Simulation summary

Within r2SCAN, monoclinic cobalt monogermanide (partner: Zn(0001), face: (0 1 0)) is found to have a work of adhesion to Zn(0001) by r2SCAN of 1.51 J/m², a wetting ratio with Zn(0001) by r2SCAN of 1.945 and an energy of the interface with Zn(0001) by r2SCAN of 0.66 J/m².
Within r2SCAN, ordered Sn0.25Ge0.75 (space group P-4m2) is found to have a work of adhesion to Zn(0001) by r2SCAN of 0.76 J/m² and a wetting ratio with Zn(0001) by r2SCAN of 0.982.
zirconium digermanide (ZrGe2) (space group Cmcm) was studied in r2SCAN, where its work of adhesion to Zn(0001) by r2SCAN equals 1.10 J/m², its energy of the interface with Zn(0001) by r2SCAN equals 0.58 J/m² and its wetting ratio with Zn(0001) by r2SCAN equals 1.419.
HfMoP (space group P-62m) was studied in r2SCAN, where its work of adhesion to Zn(0001) by r2SCAN equals 2.22 J/m².